GeSi₃ in Pm, no. 6, P-for-Si substitution (site 2 of 9), 1 out of 18; LDA (remark: doubtful: it includes the strain energy of another functional's geometry); substitution energy E_sub 0.17 eV